DFT results

the hexagonal TeZn (10-10) surface (P6_3mc) (3.8 Å film) was studied in PBE, where its E_vac − E_VBM equals 5.41 eV. In experiments on TeZn (phase not stated), the ionisation energy is 5.76 eV (photothreshold).

The (001) surface of rutile HfO2 (P42/mnm) (8.0 Å film) was studied in r2SCAN, where its E_vac − E_VBM equals 5.44 eV.

the α-NaFeO2-type HfN2Sr (11-20) surface (9.9 Å film) was studied in PW91, where its E_vac − E_VBM equals 2.63 eV.

Within PBEsol, a (10-10)-oriented surface of actinium nitride (AcN) (P6_3mc) (11.0 Å film) is found to have an E_vac − E_VBM of 1.98 eV.

Within PBE0@PBE, a (0001)-oriented surface of gallium arsenide (GaAs) (R-3m) (6.7 Å film) is found to have an E_vac − E_VBM of 5.29 eV. Experimentally, GaAs (phase not stated) has an ionisation energy of 5.47 eV (photothreshold).

the Al4As2PSb (010) surface (Cm) (10.2 Å film) was studied in r2SCAN, where its E_vac − E_VBM equals 5.48 eV.

Within r2SCAN, a sheet of MoSeTe (Pmn21) (4 layers) (remark: doubtful) is found to have an E_vac − E_VBM of 5.04 eV.

Within HSEsol, the GeSi5 (11-20) surface (P3m1) (7.8 Å film, hydrogen-capped) is found to have an E_vac − E_VBM of 5.14 eV.